{"compound": "In2Ga2Se3Te", "space_group": "Pm", "method": "HISS", "mean electron mass [m_e]": 0.15}